DFT results

orthorhombic MoMg₃N₄ in Pmn2₁
functional: DD-r2SCANH with spin-orbit coupling
excess of the least direct gap over the band gap by DD-r2SCANH: 0.06 eV